YWN₃(100) surface (space group Ama2), slab thickness = 7.5 Å
functional: r2SCAN+SOC
remark: doubtful: it includes the strain energy of another functional's geometry
E_surf: 1.42 J/m^2

Zn₂In₃(100) surface (space group P4/mbm), slab thickness = 7.2 Å
functional: LDA
E_surf: 0.76 J/m^2

TiPt2Zn2 (space group C2/m), (100) surface, 9.2 Å film
functional: GGA-PBEsol
E_surf: 1.89 J/m^2

Ni₃CuAl₃(112̄0) surface (space group R3m), slab thickness = 6.7 Å
functional: HSE
remark: doubtful: it includes the strain energy of another functional's geometry
E_surf: 1.38 J/m^2